crystal & space group & functional & formation energy [eV atom⁻¹] \\
\hline
Na2ZnB6 & P4/mmm & r2SCAN meta-GGA & -0.05 \\